With B3LYP-D4/C-PCM with no outer waters, we obtain for C₅H₂F₆O₂ in aqueous solution (singlet, closed by a hydrogen bond from an acidic OH to another of its oxygens, protonated at carbonyl O; ligand, in any protonation state: hexafluoroacetylacetonate) a max. harmonic vib. freq. of 3268 1/cm.

With B3LYP-D4/C-PCM with no outer waters, we obtain for CdF₂(OH)(H₂O)⁻ (aq) (distorted tetrahedral, singlet) a max. harmonic vib. freq. of 3828 1/cm.

With B3LYP-D4/C-PCM with no outer waters, we obtain for [MoO₂(C₄H₃O₅)(OH)]2- (solvent: water) (distorted octahedral, singlet, ligand bound by 1 alcohol O and 2 carboxyl O; ligand, in any protonation state: L-malate) a max. harmonic vib. freq. of 3757 1/cm.

Calculations on [Ba(H₂PO₄)(H₂O)₈]+ in aqueous media (tricapped trigonal prismatic, singlet, ligand bound by 1 phosphoryl O, protonated at phosphoryl O ×2; ligand, in any protonation state: phosphate) with B3LYP-D4/C-PCM with no outer waters yield a max. harmonic vib. freq. of 3847 1/cm.

With B3LYP-D4/C-PCM with no outer waters, we obtain for aqueous [Ca(HO2)(H2O)6]⁺ (distorted dodecahedral, singlet, ligand bound by 1 O and 1 OH, protonated at coordinated O; ligand, in any protonation state: peroxide) a max. harmonic vib. freq. of 3854 1/cm.

Calculations on aqueous [B(C2H3O2)(OH)2] (trigonal planar, singlet, ligand bound by 1 carboxyl O; ligand, in any protonation state: acetate) with B3LYP-D4/C-PCM with no outer waters yield a max. harmonic vib. freq. of 3805 1/cm.

With B3LYP-D4/C-PCM with no outer waters, we obtain for [Ni(C₆H₄O₂)(H₂O)₄] in water (octahedral, triplet, ligand bound by 2 phenolic O; ligand, in any protonation state: catecholate) (remark: a structure keeps a stray imaginary mode) a max. harmonic vib. freq. of 3831 1/cm.

With B3LYP-D4/C-PCM with no outer waters, we obtain for [CoCl₃(OH)]2- (solvent: water) (tetrahedral, quartet) a max. harmonic vib. freq. of 3796 1/cm.

Calculations on Si(H₂SiO₄)(OH)₃⁻ (aq) (tetrahedral, singlet, ligand bound by 1 O, protonated at O ×2; ligand, in any protonation state: silicate) with B3LYP-D4/C-PCM with no outer waters yield a max. harmonic vib. freq. of 3818 1/cm.

With B3LYP-D4/C-PCM with no outer waters, we obtain for aqueous [HfCl(OH)(H2O)6]²⁺ (dodecahedral, singlet) a max. harmonic vib. freq. of 3819 1/cm.

With B3LYP-D4/C-PCM with no outer waters, we obtain for Ag(CN)₂⁻ (aq) (linear, singlet, ligand bound by 2 C; ligand, in any protonation state: cyanide) a max. harmonic vib. freq. of 2244 1/cm.

Calculations on aqueous [Ru(HO2)(H2O)5]²⁺ (octahedral, doublet, ligand bound by 1 O, protonated at O; ligand, in any protonation state: peroxide) with B3LYP-D4/C-PCM with no outer waters yield a max. harmonic vib. freq. of 3799 1/cm.

With B3LYP-D4/C-PCM with no outer waters, we obtain for SbF₃(OH)₃⁻ (aq) (singlet octahedral complex) a max. harmonic vib. freq. of 3763 1/cm.

With B3LYP-D4/C-PCM with no outer waters, we obtain for the [In(HS)(H₂O)₅]2+ cation in aqueous media (distorted octahedral, singlet; ligand, in any protonation state: sulfide) a max. harmonic vib. freq. of 3801 1/cm.

Calculations on [InCl₂(OH)(H₂O)₃] in water (singlet octahedral complex) with B3LYP-D4/C-PCM with no outer waters yield a max. harmonic vib. freq. of 3814 1/cm.

Calculations on [Ta(C₆H₅O)(OH)₄(H₂O)] in water (octahedral, singlet, ligand bound by 1 phenolic O; ligand, in any protonation state: phenolate) with B3LYP-D4/C-PCM with no outer waters yield a max. harmonic vib. freq. of 3829 1/cm.